Computed values

PbCdBe$_{2}$Se$_{4}$ (I-4) by DFT (r2SCAN) → electron effective mass 0.37 m_e
NiZrTi (I4mm) by hybrid DFT (HSE06) → calculated E$_{g}$ 0.00 eV
Au$_{2}$RhBa (R-3m) by hybrid DFT (HSE06) → DOS within ~0.2 eV of E$_{F}$ 0.445 states/eV per atom, average band velocity magnitude at E$_{F}$ 6.536 10⁵ m/s
BSi$_{2}$As (I-42d) by hybrid DFT (HSE06) → ΔE$_{f}$ -0.09 eV per atom
SnCaN2 (I-42d, tetragonal) by SOGGA (remark: without LO-TO splitting) → ω$_{max}$(Γ) 650 cm⁻¹
WZnAl2 (I-4m2) by SOGGA → DOS within ~0.2 eV of E$_{F}$ 0.142 states/eV per atom
AgCa$_{2}$ (I4/mcm) by rev-vdW-DF2 → DOS within ~0.2 eV of E$_{F}$ 0.772 states/eV per atom
Hg$_{3}$CdTe$_{4}$ (P-4m2), fixed MgHg$_{3}$Te$_{4}$ cell by N12 (remark: without LO-TO splitting) → ω$_{max}$(Γ) 144 cm⁻¹
TaInTlKSe$_{4}$ (I222) by hybrid DFT (HSE06) → volume 32.2 Å³/atom
In6As5N (P31m), +1% biaxial strain in the (10-10) plane, other dimensions held by GFN1-xTB (tight binding) (remark: without LO-TO splitting) → ω$_{max}$(Γ) 386 cm⁻¹
PtTi$_{3}$Hf$_{2}$ (R-3m) by hybrid DFT (HSE06) → minimum optical phonon frequency ω$_{min}$ at the Γ point (imaginary modes negative) 48.30 cm⁻¹
Nb6CN5 (Amm2) by DFT (PBEsol) → calculated E$_{g}$ 0.00 eV
SnCaSi2O7 (C2, monoclinic) by DFT (PBEsol) → bulk modulus K 141 GPa
MgHg3TeSe3 (Cm) by DFT (r2SCAN) → ρ 6.816 g/cm³, average distance from each atom to its closest neighbor 2.640 Å, unit-cell edge length a 8.813 Å, length of lattice vector b 8.807 Å, c lattice constant 7.606 Å, conventional-cell β 125.1 °
ScSnTe (P4/nmm), -1% biaxial strain in the (001) plane by SevenNet-0 (machine-learned potential) → strain energy E$_{s}$ 1.803 meV atom⁻¹, average in-plane normal stress (+ tensile, − compressive) -1.173 GPa
AlWCo$_{2}$ (P4/mmm) by MS-PBEl → DOS within ~0.2 eV of E$_{F}$ 0.327 states/eV per atom, average band velocity magnitude at E$_{F}$ 5.230 10⁵ m/s